First-principles data

## PdAg2Cu3Sn2 (Pm), -1.6% uniaxial strain along [100]
PBE results
remark: doubtful
strain energy per atom: 0.843 meV per atom